Calculated properties

[HSE06] zincblende aluminum arsenide, interstitial gold atom (Au_{i}), at the lowest point of the migration energy curve (remark: a rival form or path lies close; not checked against measurements): lowest eigenvalue of the elastic dipole tensor in charge state +1, with the Fermi level at the VBM (positive for lattice expansion) = 7.5 eV, P2 (principal elastic dipole components ordered P1 ≤ P2 ≤ P3, positive = expansive), q = +1, EF = E_VBM = 9.3 eV, largest principal elastic dipole component, q = +1, Fermi level referenced to and set at the VBM (positive sign for lattice dilation) = 9.3 eV
[r²SCAN+rVV10] bare monoclinic-phase ZrO2 (-111) substrate, surface Zr atom (bonded to 6 O, and to C of the adsorbate; 0.8 Å below the adsorbate-free surface's top heavy atom) beside intact adsorbed AlEt3, at a coverage of 0.75/nm²: minimum Zr–O bond length = 2.06 angstrom, longest Zr–O bond length = 2.27 angstrom, Zr–C bond length to the adsorbate = 2.68 angstrom